Computed values

gallium(III) phosphide by r2SCAN meta-GGA => aa component of the lattice thermal conductivity tensor at room temperature (BTE with r2SCAN force constants) 102.30 W/(m K), BTE-calculated b-direction phonon thermal conductivity κph at room temperature in r2SCAN 102.30 W/(m K), c-axis lattice thermal conductivity at room temperature from the Boltzmann transport equation with r2SCAN 102.30 W/(m K), phonon mean free path at 50% cumulative lattice thermal conductivity at room temperature (BTE, r2SCAN) 728.6 nm, average LTC at room temperature excluding isotope scattering, from r2SCAN Boltzmann transport calculations 113.26 W/(m K), τ_4ph⁻¹/τ_tot⁻¹ for heat-carrying modes (r2SCAN-BTE, T = 300 K) 14.7 % [expt.: thermal conductivity 110 W/(m K) (298 K, undoped), thermal conductivity 110 W/(m K) (300 K)]
IrFe3 in Fm-3m by r2SCAN meta-GGA => average volume per atom 12.7 A^3/atom
CoZrSc2 in Pnma by r2SCAN meta-GGA => total magnetic moment per atom 0.00 μ_B/atom
copper niobate in Pbcn by Boltzmann equation in r2SCAN+U (remark: without scattering by spins) => κL,max/κL,min at room temperature from the r²SCAN+U phonon BTE 1.54, minimum over directions of the lattice thermal conductivity κl at room temperature from Boltzmann transport using r2SCAN with a Hubbard U correction 3.32 W/(m K), r2SCAN+U BTE lattice thermal conductivity κ_lat at room temperature, averaged over x, y and z 4.47 W/(m K), κl,avg at room temperature and grain size d = 50 nm from r²SCAN+U 3.2 W/(m K)
silicon ditelluride in C2/c, temperature: 600, bands: hse06, carriers: holes, doping: 19 by strained cells' stresses (r2SCAN+rVV10) => longitudinal (P-wave) modulus fed into AMSET 39 GPa
WZr3N6 in Cmc21 by r2SCAN+rVV10 => mass density 7.25 g/cm^3, energy above the convex hull of competing phases -6 meV per atom, cohesive energy Ec 6.99 eV per atom
In4HgAs4Se in R3m by r2SCAN+rVV10 (remark: without scattering by electrons) => aa component of the lattice thermal conductivity tensor at room temperature (BTE with r2SCAN force constants) 3.58 W/(m K), BTE-calculated b-direction phonon thermal conductivity κph at room temperature in r2SCAN 3.58 W/(m K), c-axis lattice thermal conductivity at room temperature from the Boltzmann transport equation with r2SCAN 1.06 W/(m K), average LTC at room temperature excluding isotope scattering, from r2SCAN Boltzmann transport calculations 2.75 W/(m K), max. principal κL (300 K, BTE, r2SCAN) 3.58 W/(m K)
CuLaTeS in P21/c by r2SCAN meta-GGA => max. principal κL (300 K, BTE, r2SCAN) 2.25 W/(m K)
Fe4MnZnO8 in F-43m by r2SCAN+U => phonon mean free path at 50% cumulative lattice thermal conductivity at room temperature (BTE, r2SCAN+U) 143.4 nm, Γ_4ph/Γ_total of heat-carrying phonons at room temperature (r2SCAN+U, BTE) 4.9 %, fraction of bulk lattice thermal conductivity retained at a grain size of 50 nm (300 K, r2SCAN+U) 33.8 %
Ni4Ca3As4 in Immm by r2SCAN meta-GGA => calculated bandgap energy 0.00 eV
indium(III) phosphide by r2SCAN+rVV10 => mass density 4.75 g/cm^3, energy above the convex hull of competing phases -251 meV per atom, cohesive energy Ec 3.45 eV per atom [expt.: density 4.78 g/cm³ (single crystal, 298 K), cohesive energy 3.48 eV per atom]
Al2Ga2Sr in I4/mmm by r2SCAN meta-GGA => total magnetic moment per atom 0.00 μ_B/atom